Computed values

- a-Si₃N₄ with 4.3 NH₂/nm² and 4.3 NH/nm², reaction N-H* + HfCp2Cl2 → N-Hf(C5H5)2Cl* + HCl (HfCp2Cl2 = dichlorobis(cyclopentadienyl)hafnium) at a full inhibitor layer of acetylacetone (enol) (bound by Hacac + NH2* → C5H7O2* + NH3; 3.4 per nm²), less one molecule per cell,, lateral cell area: 1.16 nm²: HSE06-D3(BJ)//r2SCAN+rVV10 (remark: not checked against measurements; from a constrained structure, not a true saddle; its edge-sharing tetrahedra may be unusually reactive; one patch of a glass that a learned potential made; the products lie above the transition state; the slab has a lower form) ΔETS (vs. separated reactants) 1.79 eV, ΔETS = ETS(with inhibitor) − ETS(without inhibitor), best site on each surface 2.00 eV
- bare W(110), reaction HfCl4 → HfCl3* + Cl* at a full inhibitor layer of isopropanol (bound by iPrOH → C3H7O* + ½ H2; 4.0 per nm²), less one molecule per cell,, 1.48 nm² cell: rev-vdW-DF2//r2SCAN+rVV10 (remark: not checked against measurements; an unconfirmed saddle) ΔETS (vs. separated reactants) -2.21 eV, ΔETS = ETS(with inhibitor) − ETS(without inhibitor), best site on each surface 0.41 eV